HSE06 predicts that Cl adatom on free-standing monolayer GaS has a favoured charge state q for E_F in the middle of the gap of 0.00 e, a highest stable charge state of 1 e and a most negative thermodynamically stable charge of -1 e.
rev-vdW-DF2 predicts that Cd_Ga in free-standing monolayer GaSe has a favoured charge state q for E_F in the middle of the gap of -1 e.